We ran vdW-DF-cx on MnFe2Ga [Fm-3m] (remark: not the ground state) and found that its cell volume per atom is 11 A^3/atom. We ran GLLB-SC on ZnHfN2 [I-42d] and found that its electron effective mass is 0.48 m_e. When CdY2Ag [P4/mmm] ((001) plane strained biaxially by +2.4%) is calculated with mBEEF (remark: doubtful), the strain energy is 8.124 meV atom⁻¹. We ran vdW-DF3-opt2 on Zr2SSe2Te [Pm] and found that its density of states within about 0.4 eV of the Fermi energy is 0.192 states/eV per atom. When MgBe3P2N6 [P1] is calculated with DFT (PBEsol), the incompressibility is 205 GPa. When Zn2TiSnO6 [R3] is calculated with WC (remark: doubtful: it includes the strain energy of another functional's geometry), the E_form is -2.0 eV atom⁻¹. When Fr2AgAuS2 [C2/m] is calculated with DFT (PBEsol), the direction-averaged optical dielectric constant is 4.559 and the directionally averaged long-wavelength refractive index is 2.135. When TiMo3N4 [P-6m2] is calculated with PET-OMAD-S (machine-learned potential), the frequency of the lowest Γ-point optical mode (negative values denote imaginary frequencies) is 120.2 1/cm.